First-principles data

[r²SCAN] Hg3Be3SeTe5 (No. 156), +2% [0001] uniaxial strain: volume = 28.0 Å³/atom
[r²SCAN] Fe5Nb4Sc (No. 123), uniaxial [100] strain of +2.4%, laterally clamped: density of states within about 0.2 eV of the Fermi level = 0.722 states/eV per atom, spin polarisation near the Fermi level = 44.11 %, largest spin moment on one atom = 1.695 μB